Calculated properties

CsAg2YCl6 (R-3) by rVV10 => volume 33 Å3/atom
ordered Sn0.875Ge0.125AsSe (P2, monoclinic), 2 GPa by PBEsol+D3(BJ) => theoretical energy band gap 1.1 eV
intermetallic TaTi2Al4 (I4/mmm, tetragonal) by r2SCAN => electron-phonon resistivity at 300 K 41 μΩ cm
B3N2P (I-4m2), +1.5% biaxial strain in the (110) plane, other dimensions held by GFN1-xTB (tight binding) => total energy per atom referenced to zero strain 7.173 meV/atom, average in-plane normal stress (+ tensile, − compressive) 9.528 GPa
SrAg2P2 (I4/mmm) by PBEsol => E_form -0.5 eV per atom
CdSr3C4N8 (R-3m, rhombohedral) by WC (remark: doubtful) => directional harmonic mean hole mass ⟨1/mh*⟩⁻¹ 1.065 m_0
indium sulfide InS (I4/mmm, tetragonal) by r2SCAN => density 4.195 g/cm^3, average nearest-neighbor distance 2.656 angstrom, unit cell dimension a 4.843 angstrom, unit-cell parameter c 9.914 angstrom, avg. NN distance at the S site (4 neighbors) 2.656 angstrom; vs expt.: InS (Pnnm): density 5.18 g/cm³
Cd2AgCuBa2S5 (Cm, monoclinic), biaxial ε∥ = +1.5%, (001) plane by PBEsol => total energy per atom referenced to zero strain 3.069 meV/atom, average in-plane normal stress (+ tensile, − compressive) 1.424 GPa
Rb2RuBr6 (Fm-3m) by PBEsol (remark: without LO-TO splitting) => ω_max(Γ) 244 1/cm
La2PtGe (Amm2) by PET-OMat-S (machine-learned potential) (remark: without LO-TO splitting) => ω_max(Γ) 148 1/cm
hafnium zirconium tin selenide Hf2ZrSnSe8 (C2/m, monoclinic) by r2SCAN+rVV10 => avg. NN distance at the Sn site (6 neighbors) 2.717 angstrom
Ta2NbWRu2 (Cmmm) by r2SCAN => d_max from Ta to its first coordination shell 2.746 angstrom
intermetallic TiRhCoNi (Pmmm, orthorhombic) by LDA => electronic density of states near the Fermi level (within about 0.4 eV) 1.084 states/eV per atom, electron spin polarization in an energy window around EF -22.63 %, largest local magnetic moment (spin contribution) 0.894 Bohr magnetons
SnBaKRbI6 (R3, rhombohedral) by SG4 => directional harmonic mean hole mass ⟨1/mh*⟩⁻¹ 1.264 m_0
ordered In0.5Al0.5P0.75As0.25 (Fmm2, orthorhombic) by r2SCAN+D4 => average high-frequency dielectric constant 8.710, static refractive index n(0) averaged over directions 2.951
ordered Mg0.75Zn0.25O (Pmmm, orthorhombic), 4 GPa by WC => theoretical energy band gap 3.1 eV
TiP2O6F2 (P-3m1, trigonal) by HSE06+D3 => theoretical direct band gap 4.128 eV
cooperite (PtS), [110], [001] shear strain component = +1.5% by PBEsol => total energy per atom referenced to zero strain 0.366 meV/atom, shearing stress 0.427 GPa
AlTe (R-3m), started as R-3m by PBEsol+D3(BJ) (remark: doubtful: it includes the strain energy of another functional's geometry) => energy relative to the R3m phase 4.20 meV/atom
intermetallic NbAg3 (P4/nmm, tetragonal) by HSE06 => lowest zone-centre optic mode frequency (negative when imaginary) 60.09 1/cm
lead mercury telluride Pb3HgTe4 (P4/mmm, tetragonal) by PBEsol => E_form -0.3 eV per atom
barium iridium zinc oxide Ba2IrZnO6 (Fm-3m, cubic) by PBEsol (remark: not the ground state) => E_form -1.9 eV per atom
CdB2SiO6 (R-3) by r2SCAN => lowest zone-centre optic mode frequency (negative when imaginary) 152.2 1/cm
CdZnSe2 (Cm) by r2SCAN => lowest zone-centre optic mode frequency (negative when imaginary) 37.19 1/cm
ordered Ta0.25Nb0.75S2 (C2/m, monoclinic) by MACE-MPA-0 (machine-learned potential) (remark: doubtful: it includes the strain energy of another functional's geometry) => E_form -1.0 eV per atom
TaWCo4 (Cmmm) by PET-OMat-S (machine-learned potential) (remark: doubtful: the cells may differ in a second way, such as a distortion that only some of them made, so their differences needn't come from the stated change) => lowest zone-centre optic mode frequency (negative when imaginary) -77.05 1/cm
Nb3Co2Ga3 (P-62m) by PET-OMat-S (machine-learned potential) => E_form -0.2 eV per atom
tantalum tungsten oxide Ta2WO8 (Cm, monoclinic), under biaxial strain of +2.25% in the (001) plane, other dimensions fixed by r2SCAN => total energy per atom referenced to zero strain 24.55 meV/atom, average in-plane normal stress (+ tensile, − compressive) 11.86 GPa
calcium scandium oxide Ca2Sc6O (Fm-3m, cubic) by HSEsol => theoretical energy band gap 0.0 eV
sodium bismuth indium telluride Na2BiInTe4 (P2/m, monoclinic) by SevenNet-0 (machine-learned potential) => K0 26 GPa
CaCuGeH (P4/nmm) by SCAN => electronic density of states near the Fermi level (within about 0.2 eV) 0.324 states/eV per atom
manganese oxide MnO (P6_3mc, hexagonal) by r2SCAN (remark: not the ground state) => density 4.345 g/cm^3, average nearest-neighbor distance 2.062 angstrom, unit cell dimension a 3.396 angstrom, unit-cell parameter c 10.86 angstrom, avg. NN distance at the Mn site (4 neighbors) 2.065 angstrom; vs expt.: MnO (manganosite, cubic, Fm-3m): density 5.37 g/cm³